Simulation summary

At the PBEsol level, CdSnO3 in R32 (remark: doubtful) shows a hole mass (harmonic mean over directions) of 1.603 m_e.

According to GLLB-SC, CdZnS2 in P-4m2 (+2% [110] uniaxial strain, lateral dimensions fixed) has a hole mass (harmonic mean over directions) of 0.397 m_e.

According to revTPSS, Sc2Se3 in Pnma (-2% equibiaxial strain in (100)) (remark: doubtful: the gap is so narrow that the bands may be inverted) has a hole mass (harmonic mean over directions) of 0.635 m_e.

According to LDA (VWN), SrTiO3 in R3m (remark: doubtful) has a hole mass (harmonic mean over directions) of 1.133 m_e.

At the PBE level, MgZnGe2O6 in Pmc2_1 (remark: doubtful) shows a hole mass (harmonic mean over directions) of 2.931 m_e.

At the PBEsol level, LaY3O6 in Cm shows a hole mass (harmonic mean over directions) of 1.028 m_e.

At the PBEsol level, SrCaTi2O6 in I-42m (+1.6% biaxial strain in the (001) plane) (remark: doubtful) shows a hole mass (harmonic mean over directions) of 1.835 m_e.

At the PBEsol level, Pb3Sn2Se2Te3 in I4mm (+3% uniaxial strain along [110], other dimensions held) shows a hole mass (harmonic mean over directions) of 0.179 m_e.

At the r2SCAN level, Pb2ZrHfO6 in P4mm shows a hole mass (harmonic mean over directions) of 0.626 m_e.

At the PBEsol level, a sheet of Mo3S5Te (ε_biax = +0.5% in plane) shows a hole mass (harmonic mean over directions) of 0.647 m_e, an energy relative to the unstrained cell of 0.599 meV/atom and a mean in-plane stress, positive in tension of 0.776 N/m.

At the r2SCAN level, SnPtS2Se2 in P2/m shows a hole mass (harmonic mean over directions) of 0.335 m_e.

At the LAK level, BaZrPb2O7 in Imma shows a hole mass (harmonic mean over directions) of 0.997 m_e.